DFT results

formula	space group	method	formation energy per atom [eV atom⁻¹]	experiment
silver tin selenide (AgSnSe2)	R-3m, no. 166	HSEsol	-0.3	AgSnSe2 (Fm-3m): formation enthalpy -145 kJ/mol (298 K, EMF)
silver tungsten sulfide (Ag2WS4)	I-42m, no. 121	DFT-r2SCAN	-0.4	-
BaYCo2O6	P4/mmm	DFT-r2SCAN	-2.2	-
SrCuSi	P63/mmc	DFT-PBE	-0.3	-
half-Heusler CoTaSb	-	DFT-r2SCAN	-0.1	-
Sr4N2Se	Cmcm	DFT-r2SCAN	-1.1	-
ThBa2P2S	P63/mmc, no. 194	r2SCAN+rVV10	-1.8	-
ruthenium iridium boride (Ru6IrB3)	P63mc, no. 186	DFT-r2SCAN	-0.1	-